We ran r2SCAN on BaSrLaRuO₆ (space group R3) (remark: doubtful: it includes the strain energy of another functional's geometry) and found that its energy of mixing from Ba2LaRuO6 and Sr2LaRuO6 in the R-3 structure is 9.004 meV/atom.